Calculated properties

Q: What does r²SCAN on r²SCAN+rVV10 geometries give for V-doped 2H-WS2 (P63/mmc) with 2% of W sites substituted (3.7×10²⁰ cm⁻³) (bulk layered crystal, periodic array of neutral dopants, at the undoped r2SCAN+rVV10 lattice, no spin-orbit coupling) (remark: not checked against measurements)?
A: The theoretical undoped band-gap energy E_g0 is 1.149 eV.

Task: estimate the B3LYP-D4/C-PCM with no outer waters result for [Zn(H3SiO4)(H2O)5]⁺(aq) (octahedral, singlet, ligand bound by 1 O, protonated at O ×3; ligand, in any protonation state: silicate).
Answer: Zn–O(ligand) bond length 1.988 Å, r_min(Zn–O_water) 2.150 Å and longest Zn–O(H2O) bond 2.187 Å

Q: What does PBEsol on r²SCAN geometries give for an Cu atom inserted into amorphous Y2O3 (charge -1, Fermi level at mid-gap, mean over cells' lowest sites) (remark: not checked against measurements; a learned potential made the glass; charge or spin leaves the guest in some cells; the glass settled further in some cells)?
A: The solution energy with respect to elemental bulk Cu is 2.39 eV and the E_sol vs. isolated Cu atom is -1.68 eV.

Task: estimate the PBEsol with a finer k-mesh on r²SCAN+rVV10 geometries result for a ferroelectric Pca2_1 ZrO2(001) film sandwiched between Ti(0001) electrodes under short-circuit conditions (8 cation planes thick, hcp Ti strained to fit the film, abrupt single-domain model, polarization counted from cubic fluorite) (remark: the same calculation in r2SCAN+rVV10 missed its lab check; includes any change in the interface's bonding).
Answer: change in electron barrier height on polarisation reversal (pointing away from the electrode minus towards it) 0.05 eV

Task: estimate the ωB97M-V//ωB97X-D3(BJ) result for the gas-phase dissociation tBu-dad⁺ → (CH3)2CNCHCHNC(CH3)3⁺ (rearranged) + CH3 (parent molecule: 1,4-di-tert-butyl-1,4-diazabutadiene) (remark: not checked against measurements; the ion is at best metastable).
Answer: D(0 K) -0.15 eV

Q: What does r²SCAN+rVV10 with PBEsol's Born charges and ε∞ give for Sc-doped anatase TiO2 (3 Sc substituting for Ti and 1 interstitial Sc per 12 formula units) (lowest arrangement found, stress-free, space group P1, the ideal anatase cell's axes a ≤ b, single domain at 0 K and fixed strain) (remark: this method missed its lab check; functionals disagree over twofold along one direction; the cell is polar, so this may be a frozen ferroelectric's response)?
A: The smallest principal component of the static permittivity tensor is 19.2, the intermediate principal static dielectric constant is 34.3 and the static dielectric constant κ along the highest-permittivity principal axis is 76.3.

Q: What does CCSD(T)//ωB97X-D3(BJ) give for the gas-phase dissociative ionization e⁻ + WOF4 → WF4⁺ + O + 2 e⁻ (remark: not checked against measurements)?
A: The E_th (thermochemical, 0 K) is 16.23 eV.

Task: estimate the r²SCAN ΔSCF on HSE06 geometries result for an Al atom (bonded to 4 N at 1.89 to 1.91 Å; 5.8 Å into the Al0.25Ga0.75N from the interface at the metal face (0001) of Al0.25Ga0.75N) in a stack of Si3N4 on the polar faces of Al0.25Ga0.75N (remark: atoms' shifts narrowly missed their lab check; one small model of the interface; the frozen core made Al's shifts 12% off in test molecules).
Answer: aluminum 2p binding energy minus its average over the interior of the Al0.25Ga0.75N -0.01 eV

Q: What does PBEsol (partly with r²SCAN force constants) + T-matrix and Boltzmann transport give for interstitial N in 3C-SiC (F-43m) (neutral, 1 unpaired electron, 1e20 defects/cm³) (remark: the same calculation in r2SCAN missed its lab check; leaves out scattering by the defect's spin or reorientation; may not be converged in the phonon mesh; from a small supercell, whose images affect the defect strongly; rough, as its distortion may be an artifact of one k-point)?
A: The suppression of the phonon thermal conductivity at 300 K is 59 % and the added lattice thermal resistivity Δ(1/κ_L) at 300 K is 3.0 m K/kW.

Task: estimate the r²SCAN + transition-state theory with r²SCAN vibrations result for Hf–Al vacancy pair in HfAl (Cmcm, no. 63) (remark: this method missed its lab check on diffusion in compounds; a lower path may exist).
Answer: lg D of the migrating defect in the [010] direction (b axis), D in cm² s⁻¹, 300 °C -22.2

Task: estimate the HSE06 on r²SCAN geometries result for a Ga atom (bonded to 4 O; 3.99 Å from the defect) at an O vacancy holding one H (charge -1; as H on metal; the missing O was bonded to 1 Ga and 3 Zn; nearest metals Zn at 1.4 Å, Zn at 1.9 Å, Zn at 2.0 Å, Ga at 2.3 Å and Zn at 3.3 Å) in amorphous Ga-Zn-O with Ga:Zn = 1:5 (remark: such values missed their lab check; a learned potential made the glass; it may ionize in a larger cell; metals trap two of the electrons, and in HSE06 such forms are almost never as stable as charge +1).
Answer: nuclear quadrupole coupling constant C_Q of ⁷¹Ga 30.2 MHz

Q: What does r²SCAN+rVV10 give for the band of the Si-Si stretch of SiH3 bonded to Si (mixed with the motion of the slab's own bonds; one mode per cell) at the reacting site after the step Si2H6(g) → SiH3* + SiH3* (at the two atoms of one dimer (bare Si and bare Ge)) on otherwise H-passivated Si(001)-(2×1) surface (2.4 nm² cell) (remark: not checked against measurements; this method's intensities are noisy on Si and Ge, and weak ones by twofold or more; the product may have lower forms)?
A: The infrared intensity per cell for polarization perpendicular to the surface is 0.0 km/mol.

Q: What does HSE06 give for one F atom replacing one O atom in amorphous In-Zn oxide (In:Zn atomic ratio 1:2) (at an O site originally bonded to Zn at 2.02 Å, In at 2.09 Å, In at 2.13 Å, Zn at 2.22 Å, Fermi level at the conduction band minimum, against ½F2 and ½O2) (remark: a learned potential made the glass; not checked against measurements; one site in one model; may include the glass's own relaxation)?
A: The ΔE_f (charge +1) is -0.70 eV.

Q: What does r2SCAN give for diffusion of interstitial Pd in monoclinic hafnium oxide (P2_1/c, no. 14) (path: the lowest for long-range travel within one plane, charge 0) (remark: a rival form or path lies close; it may have changed its form; not checked against measurements)?
A: The activation energy for migration under +2% biaxial strain in the (001) plane is 2.143 eV.

Q: What does ωB97M-V/SMD//B3LYP-D4 give for aqueous Si(OH)3-GeH3 (before any attack on the bond shown by the dash)?
A: The Si–Ge(leaving group) Wiberg bond index is 0.88, the IAO net charge q(Si) of the central atom is 1.61 e, the IAO charge on the leaving Ge is 0.12 e, the E_HOMO is -9.786 eV and the LUMO level (possibly a diffuse orbital) is 0.733 eV.

Task: estimate the r²SCAN ΔSCF result for an O atom (bonded to 4 Hf at 2.09 to 2.50 Å; 4.6 Å into the monoclinic HfO2(010) from the electrode's outer plane) in a stack of m-phase HfO2(010) film between TiN(001) contacts with 3.7 added oxygen atoms per square nanometer (remark: atoms' shifts narrowly missed their lab check; one small model of the interface; the oxide's binding energies are probably too high).
Answer: O 1s binding energy relative to the Fermi level, calibrated to one measured line 530.94 eV

Q: What does rev-vdW-DF2 with HSE06 band edges give for Pb replacing Ge in zinc-blende Ge0.5Si0.5 (with the pure elements as reservoirs) (remark: not checked against measurements)?
A: The midgap formation energy is 1.51 eV and the favoured charge state with the Fermi energy at the middle of the band gap is 0.00 e.

Task: estimate the optB88-vdW//rev-vdW-DF2 result for the fragmentation of adsorbed Mo(PF3)3 into Mo(PF3)2 and PF3 adspecies on Si-terminated t-MoSi2(112) (remark: this method puts whole depositions too far uphill).
Answer: surface reaction energy ΔE, each adsorbate in its own cell 0.21 eV

Q: What does RPBE ΔSCF on r²SCAN+rVV10 geometries give for an O atom (bonded to H and C, and to Ni of the surface) of intact adsorbed HCOOH on clean NiSi(010) (Pnma setting, b the shortest axis) (coverage 0.89 per nm²) (remark: not checked against measurements; the thin slab distorts; the surface is metastable, as it has a lower form)?
A: The binding-energy shift ΔE_b of the O 1s photoemission peak after adding the work function of the surface without adsorbates, taking O attached to H and C in gas-phase HCOOH as zero is -3.27 eV.

Task: estimate the LAK on r²SCAN geometries result for a Ga atom (neighbours O at 1.84, 1.84 and 1.87 Å; H at 1.55 Å; nearest metal Ga at 3.11 Å; 1.55 Å from the defect) at interstitial H (charge -1; as H on metal; nearest metals Ga at 1.5 Å, In at 1.9 Å, In at 3.1 Å, Ga at 3.2 Å and Ga at 3.2 Å) in amorphous In-Ga-O with In:Ga = 1:1 (remark: such values missed their lab check; a learned potential made the glass; usually not the lowest form at this charge).
Answer: nuclear quadrupole coupling constant C_Q of ⁷¹Ga -12.5 MHz and η_Q 0.88

Q: What does r²SCAN on HSE06 geometries give for the H–Si complex (H_i–Si_N) in beta-silicon nitride (charge -1, spin 1/2, on the N site with 3 Si at a mean 1.74 Å, about C1 symmetry, nucleus: Si with 3 N at 1.71 to 1.79 Å and 1 Si at 2.14 Å, 2.14 Å from the atom with the most spin) (remark: this charge is never the stable one)?
A: The spin-up minus spin-down electron count in the atom's Voronoi cell is 0.027 electrons.

Task: estimate the LAK + Landauer transport result for the fcc Ir(111) / 1 atomic plane of hcp Ti(0001) / fcc Ir(111) junction (listed from the bottom up, matched at 16:13:16 surface cells, strained by up to 1.8%, each crystal's close-packed rows turned from the last one's by 14° then 14°, the two leads twinned) (remark: the same calculation in r2SCAN missed its lab check on sharp joins of pure metals; an idealized interface; a layer is distorted or partly rebuilt).
Answer: AR 1.04 fΩ m², mean probability of electron backscattering at the interface 66.0 % and conductance per area from the Landauer formula 0.6350 ×10¹⁵ S/m²

Task: estimate the DD-RSH-CAM result for Cl replacing O in rutile titanium dioxide (remark: this method missed its lab check on levels).
Answer: zero-phonon line (ZPL) for hole capture at q = 0 3.40 eV, reorganisation energy λ for hole capture by a centre of charge 0 1.05 eV, mean phonon energy ħω for hole capture at q = 0 80 meV, lower-bound Huang-Rhys factor for capture of a hole by the defect with charge 0 13.1, classical activation barrier to radiationless hole capture at a centre of charge 0 1.32 eV and free-to-bound emission peak (radiative hole capture, initial q = 0) 2.35 eV

Q: What does CCSD(T)//ωB97X-D3(BJ) give for the gas-phase dissociative electron attachment e⁻ + AlH2(SH) → AlH(SH) + H⁻ (remark: not checked against measurements)?
A: The E_th (thermochemical, 0 K) is 2.85 eV.

Task: estimate the LDA result for Sr-Zr co-doped wurtzite AlN with 12.5% Sr and 12.5% Zr on the cation sites (stress-free, one quasi-random Al36Sr6Zr6N48 cell, single domain) (remark: not checked against measurements).
Answer: e33 1.58 C/m2, e31 -0.67 C/m2, e15 -0.39 C/m2 and effective piezoelectric stress coefficient e31,f of a clamped film -1.39 C/m2

Task: estimate the RPBE-D3//r²SCAN+rVV10 result for RuCp2 adsorbed on GaN(0001), with NH2 on three in four of the top Ga atoms and NH3 on the rest (coverage 0.95 per nm², intact) (remark: not checked against measurements; the slab has an unscreened polarization field).
Answer: energy of adsorption, negative when adsorption is favorable -0.52 eV

Q: What does scalar-relativistic PBE0 give for a single gas-phase pair of neutral Cr and Sb atoms (lowest electronic state found, relative to the separate atoms) (remark: not checked against measurements)?
A: The interaction energy at a separation of 0.7 Å is 618.8 eV, the interaction energy at a separation of 0.8 Å is 384.2 eV, the interaction energy at a separation of 0.9 Å is 250.9 eV, the interaction energy at a separation of 1 Å is 166.6 eV, the interaction energy at a separation of 1.1 Å is 110.7 eV and the interaction energy at a separation of 1.2 Å is 72.79 eV.

Task: estimate the harmonic transition-state theory on rev-vdW-DF2 result for the reaction Ru(cyclo[CH2CHCHCHCHCH])(cymene)* → Ru(cymene)* + cyclo[CH2CHCHCHCHCH]* on Ru(10-11) (cymene: p-cymene) (remark: this method missed its lab check on barriers; the barrier may be too low, as DFT didn't follow the whole path; the barrier may be far too high, as the path may not begin at the reactant's lowest pose).
Answer: lg(k_fwd/s⁻¹) at 200 °C 3.0, lg(k_fwd/s⁻¹) at 300 °C 4.9, lg(k_fwd/s⁻¹) at 400 °C 6.2 and log10 k_b (s⁻¹ per site, unit coverages) at 300 °C 0.7

Task: estimate the ωB97M-V//ωB97X-D3(BJ) result for gaseous Os (name: osmium atom) (remark: not checked against measurements).
Answer: EA_adiab 0.75 eV

Q: What does rev-vdW-DF2 give for AlH(CH3)Cl* → AlH(CH3)* + Cl* on the Al-terminated θ-CuAl2(001) surface?
A: The Al-Cl bond length in the transition state (breaking bond) is 3.05 Å, the ν_imag of the transition state (magnitude, slab frozen) is 16 cm⁻¹, the Q_ads^TS (Bader, net) is -1.02 e and the ZPE correction to E_a,fwd is -0.02 eV.

Task: estimate the LAK on r²SCAN geometries result for an O atom (bonded to 2 In and 2 Zn at 1.94 to 2.32 Å) (the higher in coupling of 2 such) in amorphous In-Ga-Zn oxide (In:Ga:Zn = 2:1:3) (defect-free, quenched sample 2) (remark: such values missed their lab check; a learned potential made the glass).
Answer: nuclear quadrupole coupling constant C_Q of ¹⁷O -1.25 MHz

Q: What does rev-vdW-DF2//r²SCAN+rVV10 give for the CH4 molecule adsorbed on an amorphous Si2N2O surface bearing 1.7 NH2, 3.4 OH and 3.4 NH per square nanometer (coverage 0.85 per nm², intact) (remark: not checked against measurements; one small patch, and a learned potential made the glass; the surface is metastable, as it has a lower form)?
A: The energy of adsorption, negative when adsorption is favorable is -0.18 eV.